Computed values

DFT-r2SCAN predicts that the Ca-Au-In compound CaAuIn in #187 has a reflectivity at 450 nm of 56 %, a reflectivity at 550 nm of 54 %, a reflectivity at 633 nm of 72 % and a reflectivity at 650 nm of 75 %.